DFT results

Compound; Space group; System; Functional; Remark; Result
As1 Bi1 Sb2 Sc4; No. 10; (001) plane strained biaxially by -3.6%, remaining dimensions unchanged; DFT (r2SCAN); without LO-TO splitting; highest optical phonon frequency at Γ 287 cm⁻¹
Pb4 S1 Se2 Te1; No. 160; +3% isotropic strain within the (112̄0) plane; vdW-DF-C09; -; atomic volume 30.7 Å³/atom
Sc2CuAgSn2S6; Cm; +2% uniaxial strain along [100]; hybrid DFT (HSE06); -; calculated smallest valence-to-conduction band gap at the same k-point 2.234 eV
Cs2PoI6; I4/m; -; vdW-DF; -; E_form -1.32 eV atom⁻¹